Computed values

Formula  Symmetry  Method  Result  lab value
rhombohedral Al₂₈SiC₂₀  R3, No. 146  DFT (r2SCAN)  ρ_calc 2.92 g/cc; cohesive energy per atom 5.38 eV/atom  -
orthorhombic BaRu₂Si₂  Fddd, No. 70  DFT (r2SCAN)  ρ_calc 6.46 g/cc; energy relative to competing phases -80 meV atom⁻¹; cohesive energy per atom 5.51 eV/atom; N(EF) 0.24 per eV per atom  -
LiNiIrSi  F-43m  DFT (r2SCAN)  ρ_calc 10.56 g/cc; energy relative to competing phases -9 meV atom⁻¹; cohesive energy per atom 5.11 eV/atom; N(EF) 0.37 per eV per atom  -
rhombohedral ZnHfZrN₃  R3m, No. 160  DFT (r2SCAN)  ρ_calc 8.64 g/cc; energy relative to competing phases 80 meV atom⁻¹; cohesive energy per atom 6.04 eV/atom; N(EF) 0.20 per eV per atom  -
LaB3O6  C2/c  DFT (r2SCAN)  ρ_calc 4.20 g/cc; cohesive energy per atom 6.93 eV/atom  density = 4.219 g/cm³ (single crystal, calculated from X-ray cell)
hexagonal Mn₇Ge₄  P6₃/mmc, No. 194  DFT (r2SCAN)  ρ_calc 6.95 g/cc; energy relative to competing phases 57 meV atom⁻¹; cohesive energy per atom 3.60 eV/atom; N(EF) 0.57 per eV per atom  -
monoclinic PtTa₁₆Mo₇O₄₈  Cm, No. 8  r2SCAN+U  ρ_calc 8.76 g/cc; energy relative to competing phases 188 meV atom⁻¹  -
trigonal Ag₂GaAlO₄  P3̄m1, No. 164  DFT (r2SCAN)  ρ_calc 6.80 g/cc; energy relative to competing phases 8 meV atom⁻¹; cohesive energy per atom 4.74 eV/atom  -